Simulation summary

NbRuNiAl (F-43m), (110) surface, 4.3 Å film | HISS (remark: doubtful: it includes the strain energy of another functional's geometry) | specific surface energy: 2.20 J/m2
BaScAuSe3 (P21/m, #11), neutral barium vacancy (VBa), 24-atom supercell, referenced to the pure elements | HSE (remark: doubtful: it includes the strain energy of another functional's geometry) | formation enthalpy: 5.54 eV